We ran PBEsol on a thin (001)-oriented layer of ZrPt (about 8 Å thick, with Al for the outermost Pt) and found that its density of states N(E) averaged over approximately EF ± 0.2 eV is 0.929 states/eV per atom.